Computed values

Crystal; Space group; Case; Functional; Remark; Result
Mg3Pd3Ga2; #63; (001) face, film 19.6 angstroms in thickness; DFT-r2SCAN; -; density of states within about 0.2 eV of the Fermi energy 0.319 states/eV per atom
PtNi2; C2/m; (100) surface, 15.4 Å film; DFT-HSE06; doubtful: the cells may be in different spin or electronic states, so their differences needn't come from the stated change; "density of states within about 0.2 eV of the Fermi energy 0.231 states/eV per atom; spin polarization ratio near the Fermi energy -10.21 %; largest atomic spin magnetic moment 1.312 μ_B"
BaFe2Si2; I4/mmm; -; DFT (LDA); -; density of states within about 0.2 eV of the Fermi energy 0.760 states/eV per atom
IrCu3; #166; -; DFT-r2SCAN; -; density of states within about 0.2 eV of the Fermi energy 0.550 states/eV per atom
ScHfRuCo; #216; (110) face, film 6.7 angstroms in thickness; r2SCAN+rVV10; doubtful; density of states within about 0.2 eV of the Fermi energy 0.880 states/eV per atom
FeCoPdNi; #99; -; DFT-PBEsol; -; "density of states within about 0.2 eV of the Fermi energy 1.025 states/eV per atom; average vF 2.898 10⁵ m/s; spin polarization ratio near the Fermi energy -68.66 %; GH 99.44 GPa; Young's modulus (Voigt–Reuss–Hill average) 258.5 GPa; single-crystal elastic constant C11 407.7 GPa"
Ir2PtNiAl4; #99; (110) face, film 4.2 angstroms in thickness; DFT-HSE06; -; density of states within about 0.2 eV of the Fermi energy 0.353 states/eV per atom
Zr2NbAu; #123; (110) face, film 4.8 angstroms in thickness; HSE03; doubtful; density of states within about 0.2 eV of the Fermi energy 1.064 states/eV per atom